crystal & system & theory & Zr-N WBO (bond to leaving group) & IAO partial charge of the central Zr [e] & IAO atomic charge on the departing N atom [e] \\
\hline
the second intermediate in the aqueous cleavage of the Zr-N bond of Zr(OH)3-NHZr(OH)3 (a cluster model of the oxidised surface of a nitride of Zr) by HF2⁻ & 3 further explicit waters, etchant at 1 mol/L, a path on which the metal first binds the new group; at this point: with the bond whole and a new group other than water on the metal & ωB97M-V/SMD//B3LYP-D4 & 0.50 & 1.80 & -0.99 \\